Computed values

DFT-r2SCAN gives strontium gallium tantalum oxide (Sr2GaTaO6) [I4/m] a main Raman peak position of 854 cm⁻¹, a % of total integrated Raman intensity in the dominant peak of 24, a scattering efficiency of the strongest Raman line of 45 ×10⁻⁹ per cm per sr, a differential Raman cross section per unit volume summed over all lines of 190 ×10⁻⁹ per cm per sr and an isotropic average of the electronic dielectric tensor of 4.17.

DFT-r2SCAN gives Ba3B6O11F2 [P21] a main Raman peak position of 297 cm⁻¹, a % of total integrated Raman intensity in the dominant peak of 7, a scattering efficiency of the strongest Raman line of 4.0 ×10⁻⁹ per cm per sr, a differential Raman cross section per unit volume summed over all lines of 59 ×10⁻⁹ per cm per sr and an isotropic average of the electronic dielectric tensor of 2.75.

DFT-r2SCAN gives moganite (SiO2) [C2/c] a main Raman peak position of 221 cm⁻¹, a % of total integrated Raman intensity in the dominant peak of 37, a scattering efficiency of the strongest Raman line of 32 ×10⁻⁹ per cm per sr, a differential Raman cross section per unit volume summed over all lines of 85 ×10⁻⁹ per cm per sr and an isotropic average of the electronic dielectric tensor of 2.38. As measured, SiO2 (amorphous) has an electronic permittivity of 2.13 (293 K, square of refractive index).

DFT-r2SCAN predicts that Mg2SiO4 [Cmc21] has a main Raman peak position of 728 cm⁻¹, a % of total integrated Raman intensity in the dominant peak of 24, a scattering efficiency of the strongest Raman line of 6.5 ×10⁻⁹ per cm per sr, a differential Raman cross section per unit volume summed over all lines of 27 ×10⁻⁹ per cm per sr and an isotropic average of the electronic dielectric tensor of 3.08.